Ru2BC (P-6m2), 4:4 superlattice by MACE-MPA-0 (machine-learned potential) → formation energy 0.10 eV/atom